Computed values

[r2SCAN meta-GGA] NaLiZnO2 in P3m1, -1.2% uniaxial strain along [0001]: hole effective mass (harmonic mean over directions) = 1.150 m_e, ΔE vs. the undeformed cell = 0.576 meV/atom, tension-positive uniaxial stress = -1.279 GPa
[r2SCAN meta-GGA] Y2C3N6 in C2/m, ε_biax = +2.4% in the (001) plane, all other strains zero (remark: doubtful): hole effective mass (harmonic mean over directions) = 1.615 m_e
[r2SCAN meta-GGA] MgZn5Se2Te4 in P3m1: hole effective mass (harmonic mean over directions) = 0.348 m_e
[r2SCAN meta-GGA] CaRuO4 in I41/amd, -2% (001) biaxial strain: hole effective mass (harmonic mean over directions) = 3.033 m_e, maximum local spin moment = 1.070 μB, ΔE vs. the undeformed cell = 6.240 meV/atom, average in-plane stress (σ_xx + σ_yy)/2 (tensile > 0) = -3.216 GPa
[HISS+SOC] C4H20B4I2N2O6 in P-1, pressure: 3 GPa (remark: doubtful): hole effective mass (harmonic mean over directions) = 8.309 m_e
[N12] AlB3N4 in Amm2 (remark: doubtful): hole effective mass (harmonic mean over directions) = 1.362 m_e
[r2SCAN meta-GGA] Ca2Y2O4IBr in P4mm: hole effective mass (harmonic mean over directions) = 1.585 m_e
[r²SCAN+D3(BJ)-ATM] C10H5ClO3 in P-1, pressure: 2 GPa (remark: doubtful): hole effective mass (harmonic mean over directions) = 7.439 m_e
[LAK] ZrSn2S4Se2 in Cm: hole effective mass (harmonic mean over directions) = 0.485 m_e
[r2SCAN meta-GGA] Y3Ga3In2N8 in P2/m (remark: doubtful): hole effective mass (harmonic mean over directions) = 0.949 m_e
[DFT (PBEsol)] Sr3In2O5Se in P4/mmm (remark: doubtful): hole effective mass (harmonic mean over directions) = 1.093 m_e
[DFT (PBEsol)] CsAuSe2 in P4/mbm, pressure: 1 GPa: hole effective mass (harmonic mean over directions) = 0.872 m_e
[mTASK] GaAl2BN4 in Imm2: hole effective mass (harmonic mean over directions) = 1.215 m_e
[DFT (PBEsol)] BaSrSe2O8 in P-3m1 (remark: doubtful): hole effective mass (harmonic mean over directions) = 2.874 m_e
[r2SCAN meta-GGA] Ba2Lu2O5 in Ima2, +0.75% (100) biaxial strain (remark: doubtful): hole effective mass (harmonic mean over directions) = 0.905 m_e
[r2SCAN meta-GGA] Bi2Si2O7 in C2/m, -0.5% (001) biaxial strain: hole effective mass (harmonic mean over directions) = 0.924 m_e, ΔE vs. the undeformed cell = 0.364 meV/atom, average in-plane stress (σ_xx + σ_yy)/2 (tensile > 0) = -0.807 GPa